DFT results

Ni$_{3}$Ir$_{2}$Ga$_{3}$ (space group Cmmm, #65) by DFT (r2SCAN) → elastic constant C$_{44}$ 116 GPa, elastic constant C$_{55}$ 108 GPa, elastic constant C$_{66}$ 100 GPa
Ba$_{2}$In$_{4}$Ga$_{3}$Ge (space group P-4m2, #115) by DFT (r2SCAN) → minimum indium–gallium bond distance d$_{min}$ 2.71 Å, minimum indium–germanium bond distance d$_{min}$ 2.81 Å, minimum barium–gallium bond distance d$_{min}$ 3.64 Å
Pt2Sn (space group Pnma) by DFT (r2SCAN) → 5d-projected electron count per Pt site in the occupied bands 9.1, platinum 5d band centre (filled states only, Fermi level at zero) -3.45 eV, 5s-projected electron count per Sn site in the occupied bands 1.4, tin 5s band centre (filled states only, Fermi level at zero) -8.45 eV, 5p-projected electron count per Sn site in the occupied bands 2.6, tin 5p band centre (filled states only, Fermi level at zero) -4.73 eV
Rh$_{2}$FeGa (space group P4/mmm, #123) by DFT (r2SCAN) → bulk modulus B$_{0}$ 216 GPa
Ca2MgCu4Si3 (space group P-4m2) by DFT (r2SCAN) → volume-normalized absorption cross section of a small nanosphere in water (400–700 nm) 23 μm²/μm³, volume-normalized absorption cross section of a small nanosphere in water (700–1350 nm) 6.7 μm²/μm³
Y2W2O9 (space group P21/c) by DFT (r2SCAN) → ⟨V$_{Bader}$⟩(Y) 12.3 Å3, ⟨V$_{Bader}$⟩(W) 8.8 Å3, ⟨V$_{Bader}$⟩(O) 12.8 Å3
MnSnO4 (space group I41md) by r2SCAN+U → energy offset ΔE to the next same-spin valence band 0.29 eV
Sr5MgGa4 (space group P4/mmm) by DFT (r2SCAN) → minimum strontium–gallium bond distance d$_{min}$ 3.32 Å, minimum strontium–magnesium bond distance d$_{min}$ 3.66 Å
Sc$_{2}$Mo (space group C2/m, #12) by DFT (r2SCAN) → Sc 3d PDOS at E$_{F}$ (states/eV/Sc atom) 0.73, Mo 4d PDOS at E$_{F}$ (states/eV/Mo atom) 0.61
Cs$_{4}$P$_{2}$Se$_{6}$·4H$_{2}$O (space group Pnnm, #58) by DFT (r2SCAN) → m$_{h}$* (∥ c) 0.89 mₑ, hole effective mass along the b axis 2.7 mₑ, effective hole mass parallel to a 7.3 mₑ
Er$_{7}$FeI$_{12}$ (space group R-3, #148) by r2SCAN+rVV10 → effective valence band density of states (300 K) 8.9e+19 per cm³, energy offset ΔE to the next same-spin valence band 0.03 eV, splitting between the highest spin-up and highest spin-down valence states 0.12 eV
monoclinic cesium lithium sulfate by DFT (r2SCAN) → minimum sulfur–oxygen bond distance d$_{min}$ 1.47 Å, minimum lithium–oxygen bond distance d$_{min}$ 1.90 Å, minimum cesium–oxygen bond distance d$_{min}$ 3.08 Å
ZrAu$_{2}$ (space group P6/mmm, #191) by DFT (r2SCAN) → ε$_{1}$ at 633 nm -5.3, imaginary permittivity ε″ at 633 nm 23
C$_{14}$H$_{14}$Cl$_{4}$O (space group P-1, #2) by r2SCAN+rVV10 → conduction-band effective mass 5.80 mₑ
Bi$_{2}$RhS$_{4}$Cl (space group C2/m, #12) by r2SCAN+rVV10 → V$_{zz}$ at the Cl nucleus -8.11 ×10²¹ V/m², chlorine electric field gradient (EFG) asymmetry parameter 0.67, Cl quadrupolar coupling constant C$_{Q}$ (absolute value) 16.0 MHz, position of the highest-frequency peak in the chlorine NQR spectrum 8.59 MHz
BaSr$_{3}$Zr$_{4}$O$_{12}$ (space group Pm, #6) by DFT (r2SCAN) → E$_{form}$ -3.58 eV/atom
La$_{6}$RuIr$_{2}$Pt (space group R3, #146) by DFT (r2SCAN) → La 5d PDOS at E$_{F}$ (states/eV/La atom) 0.43, La 4f PDOS at E$_{F}$ (states/eV/La atom) 0.046, Ru 4d PDOS at E$_{F}$ (states/eV/Ru atom) 0.20, Ir 5d PDOS at E$_{F}$ (states/eV/Ir atom) 0.12, Pt 5d PDOS at E$_{F}$ (states/eV/Pt atom) 0.071
NiRuZnGe (space group Pmmm, #47) by DFT (r2SCAN) → imaginary dielectric function ε$_{2}$ (interband only) at 3 eV 11, imaginary dielectric function ε$_{2}$ (interband only) at 5 eV 8.7
MgPtSn (space group Pnma) by DFT (r2SCAN) → optical reflectivity R at 450 nm 51 %, optical reflectivity R at 550 nm 50 %, optical reflectivity R at 633 nm 55 %, optical reflectivity R at 650 nm 57 %
C$_{12}$H$_{9}$Cl$_{3}$INO (space group P-1, #2) by r2SCAN+rVV10 → E$_{form}$ -0.12 eV/atom
PuAm$_{6}$O$_{12}$ (space group R-3, #148) by hybrid DFT (HSE06) → theoretical bandgap energy 0.00 eV
Zn$_{4}$As$_{2}$Se (space group Cmcm, #63) by r2SCAN + spin-orbit coupling → r²SCAN bandgap including SOC 0.66 eV
MgInCrS$_{4}$ (space group Imma, #74) by DFT (r2SCAN) → bulk/shear modulus ratio 2.43, longitudinal speed of sound 5.76 km/s, shear sound velocity 2.97 km/s, average sound velocity 3.32 km/s, Debye temperature T$_{D}$ 360 K, minimum lattice contribution to the thermal conductivity 0.86 W m⁻¹ K⁻¹
Y$_{2}$Ni$_{2}$Pd (space group Immm, #71) by DFT (r2SCAN) → imaginary dielectric function ε$_{2}$ (interband only) at 3 eV 13, imaginary dielectric function ε$_{2}$ (interband only) at 5 eV 6.0